According to r2SCAN, Ni3ZnB (nickel zinc boride) (Pm-3m) has a calculated band gap Eg of 0.0 eV.